DFT-r2SCAN predicts that magnesium cadmium tungsten oxide (MgCdW₂O₈) in P2, no. 3 (remark: doubtful) has a distance from magnesium to the furthest atom in its first coordination sphere of 2.217 angstrom.
DFT (LDA) gives WNb₂ intermetallic in P3̄m1, no. 164 (+1% biaxial strain parallel to (0001)) an electronic density of states near the Fermi level (within about 0.2 eV) of 0.919 states/eV per atom, an energy relative to the unstrained structure of 2.422 meV atom⁻¹ and a direction-averaged in-plane stress σip (positive for tension) of 2.453 GPa.
PBE+D3(BJ) predicts that Sb3 Sc1 Se4 Te2 in R3m, no. 160 has a unit-cell parameter a of 4.046 angstrom, a lattice parameter c of 57.37 angstrom, a ρ_calc of 6.010 g cm⁻³, a mean nearest-neighbour (NN) spacing of 2.850 angstrom, a minimum first-shell distance around Sc of 2.671 angstrom and a distance from scandium to the furthest atom in its first coordination sphere of 2.836 angstrom.
PBE+U gives gadolinium copper cobalt oxide (Gd₄CuCoO₈) in Cmmm, no. 65 a volume of 12.7 A^3/atom.